Simulation summary

## Na5CuO2Se (P4/mmm)
DFT-r2SCAN results
G: 19.2 GPa
elastic modulus (E): 49.5 GPa
Poisson ratio (ν): 0.29
calculated density: 2.80 g/cm^3
bulk modulus B: 39.1 GPa
universal anisotropy index A^U: 0.90